Computed values

[DFT (r2SCAN)] La4InGe [C2/c]: 5d-projected electron count per La site in the occupied bands = 2.1, lanthanum 5d band centre (filled states only, Fermi level at zero) = -1.28 eV, 4f-projected electron count per La site in the occupied bands = 0.1, lanthanum 4f band centre (filled states only, Fermi level at zero) = -0.95 eV, 5s-projected electron count per In site in the occupied bands = 1.2, indium 5s band centre (filled states only, Fermi level at zero) = -5.22 eV
[DFT (r2SCAN)] ScPd5Al4 [P4/mmm]: 3d-projected electron count per Sc site in the occupied bands = 1.8, scandium 3d band centre (filled states only, Fermi level at zero) = -2.20 eV, 4d-projected electron count per Pd site in the occupied bands = 9.3, palladium 4d band centre (filled states only, Fermi level at zero) = -4.03 eV, 3p-projected electron count per Al site in the occupied bands = 2.2, aluminum 3p band centre (filled states only, Fermi level at zero) = -4.24 eV
[DFT (r2SCAN)] CaAg2Sn [Pmmn]: 4d-projected electron count per Ag site in the occupied bands = 9.9, silver 4d band centre (filled states only, Fermi level at zero) = -5.22 eV, 5s-projected electron count per Sn site in the occupied bands = 1.6, tin 5s band centre (filled states only, Fermi level at zero) = -7.55 eV, 5p-projected electron count per Sn site in the occupied bands = 3.8, tin 5p band centre (filled states only, Fermi level at zero) = -2.44 eV
[r2SCAN+rVV10] C8H10N4O2 [P-1]: 2p-projected electron count per N site in the occupied bands = 2.7, centre of gravity of the occupied N 2p states with respect to the top of the valence band = -5.28 eV
[DFT (r2SCAN)] Ta5AlP2 [I4/mcm]: 5d-projected electron count per Ta site in the occupied bands = 4.2, tantalum 5d band centre (filled states only, Fermi level at zero) = -3.06 eV, 3p-projected electron count per Al site in the occupied bands = 2.5, aluminum 3p band centre (filled states only, Fermi level at zero) = -3.24 eV, 3p-projected electron count per P site in the occupied bands = 3.5, phosphorus 3p band centre (filled states only, Fermi level at zero) = -5.81 eV
[r2SCAN+rVV10] C4H8BF4LiO [P21/c]: 1s-projected electron count per H site in the occupied bands = 0.7, centre of gravity of the occupied H 1s states with respect to the top of the valence band = -4.36 eV, 2p-projected electron count per B site in the occupied bands = 0.8, centre of gravity of the occupied B 2p states with respect to the top of the valence band = -6.99 eV, 2p-projected electron count per C site in the occupied bands = 2.9, centre of gravity of the occupied C 2p states with respect to the top of the valence band = -3.93 eV
[r2SCAN+rVV10] PdSeO3 [C2/m]: 4d-projected electron count per Pd site in the occupied bands = 8.5, centre of gravity of the occupied Pd 4d states with respect to the top of the valence band = -2.00 eV, 4p-projected electron count per Se site in the occupied bands = 2.1, centre of gravity of the occupied Se 4p states with respect to the top of the valence band = -6.02 eV, 2p-projected electron count per O site in the occupied bands = 4.7, centre of gravity of the occupied O 2p states with respect to the top of the valence band = -4.41 eV
[r2SCAN+rVV10] Ba4N2ICl [R-3m]: 5p-projected electron count per Ba site in the occupied bands = 5.9, centre of gravity of the occupied Ba 5p states with respect to the top of the valence band = -12.65 eV, 2p-projected electron count per N site in the occupied bands = 4.8, centre of gravity of the occupied N 2p states with respect to the top of the valence band = -0.50 eV, 5p-projected electron count per I site in the occupied bands = 5.7, centre of gravity of the occupied I 5p states with respect to the top of the valence band = -3.32 eV
[DFT (r2SCAN)] Ag2TeO4 [C2/c]: 4d-projected electron count per Ag site in the occupied bands = 9.9, centre of gravity of the occupied Ag 4d states with respect to the top of the valence band = -2.02 eV, 5s-projected electron count per Te site in the occupied bands = 0.7, centre of gravity of the occupied Te 5s states with respect to the top of the valence band = -10.94 eV, 5p-projected electron count per Te site in the occupied bands = 1.3, centre of gravity of the occupied Te 5p states with respect to the top of the valence band = -6.77 eV
[DFT (r2SCAN)] BaSr3Ga [Pm-3m]: 5p-projected electron count per Ba site in the occupied bands = 6.0, barium 5p band centre (filled states only, Fermi level at zero) = -15.08 eV, 4s-projected electron count per Ga site in the occupied bands = 1.7, gallium 4s band centre (filled states only, Fermi level at zero) = -5.72 eV, 4p-projected electron count per Ga site in the occupied bands = 3.6, gallium 4p band centre (filled states only, Fermi level at zero) = -0.91 eV
[DFT (r2SCAN)] Ta6VW [Cmmm]: 5d-projected electron count per Ta site in the occupied bands = 4.1, tantalum 5d band centre (filled states only, Fermi level at zero) = -1.84 eV, 3d-projected electron count per V site in the occupied bands = 3.8, vanadium 3d band centre (filled states only, Fermi level at zero) = -1.44 eV, 5d-projected electron count per W site in the occupied bands = 5.0, tungsten 5d band centre (filled states only, Fermi level at zero) = -1.92 eV
[DFT (r2SCAN)] TlRhMo2O8 [P-3m1]: 6s-projected electron count per Tl site in the occupied bands = 1.9, centre of gravity of the occupied Tl 6s states with respect to the top of the valence band = -3.04 eV, 6p-projected electron count per Tl site in the occupied bands = 0.4, centre of gravity of the occupied Tl 6p states with respect to the top of the valence band = -3.83 eV, 4d-projected electron count per Rh site in the occupied bands = 7.1, centre of gravity of the occupied Rh 4d states with respect to the top of the valence band = -2.49 eV
[DFT (r2SCAN)] DyAsTe [Pnma]: 5d-projected electron count per Dy site in the occupied bands = 2.1, 4s-projected electron count per As site in the occupied bands = 1.7, centre of gravity of the occupied As 4s states with respect to the top of the valence band = -10.76 eV, 4p-projected electron count per As site in the occupied bands = 3.4, centre of gravity of the occupied As 4p states with respect to the top of the valence band = -3.09 eV, 5s-projected electron count per Te site in the occupied bands = 1.7
[r2SCAN+rVV10] Ba2PdAuBi2 [P-6m2]: 6s-projected electron count per Bi site in the occupied bands = 1.8, bismuth 6s band centre (filled states only, Fermi level at zero) = -10.59 eV, 6p-projected electron count per Bi site in the occupied bands = 4.2, bismuth 6p band centre (filled states only, Fermi level at zero) = -1.90 eV
[DFT (r2SCAN)] CaMg4Zn2 [R-3m]: 3d-projected electron count per Zn site in the occupied bands = 10, zinc 3d band centre (filled states only, Fermi level at zero) = -7.34 eV
[r2SCAN+U] Sr2CoO4 [P21/c]: 3d-projected electron count per Co site in the occupied bands = 6.7, centre of gravity of the occupied Co 3d states with respect to the top of the valence band = -4.96 eV, 2p-projected electron count per O site in the occupied bands = 5.1, centre of gravity of the occupied O 2p states with respect to the top of the valence band = -1.87 eV